With r2SCAN+rVV10, we obtain for K<sub>2</sub>PmErTe<sub>4</sub> [P2/m] an electron m* (∥ b) of 0.41 m_0, an electron mass 2° off the a-axis of 0.47 m_0 and an electron m* at 2° relative to the a–b plane normal of 0.79 m_0.
With DFT (r2SCAN), we obtain for Sr<sub>2</sub>PdRhO<sub>6</sub> [C2/m] a m<sub>e</sub>* at 12° from [10−1] of 7.5 m_0, an electron m* (∥ b) of 9.4 m_0 and a m<sub>e</sub>* at 22° from [101] of 12 m_0.